{"compound": "rutile-type zirconium dioxide", "method": "TPSS", "remark": "doubtful: it includes the strain energy of another functional's geometry", "energy relative to the fluorite phase [meV atom⁻¹]": 20.83}
{"compound": "monoclinic hafnia", "method": "DFT-PBEsol", "remark": "doubtful: it includes the strain energy of another functional's geometry", "energy relative to the fluorite phase [meV atom⁻¹]": -69.33}